H interstitial at the Σ5 (310)[001] symmetric tilt GB in fcc Cu, one H atom per 0.20 nm² of boundary, pulled along its normal at 0 K with the lateral lattice held, 40-site bicrystal 3.6 Å across at its narrowest with boundaries 12 Å apart, strain counted from the clean bicrystal's length by r²SCAN => distance between the Cu-Cu neighbours that the load stretches most (at the highest stress) 3.99 Å, radius of the largest void, to the nearest nucleus (at the highest stress) 2.1 Å, largest lateral slip between neighbouring atoms (at the highest stress) 0.2 Å